Calculated properties

Fe4Ni3Pd in #51 by r²SCAN → field gradient Vzz (Pd) 2.59 ×10²¹ V/m², field gradient's asymmetry (Pd) 0.13, quadrupole coupling size (Pd) 41.4 MHz, highest NQR line (Pd) 12.4 MHz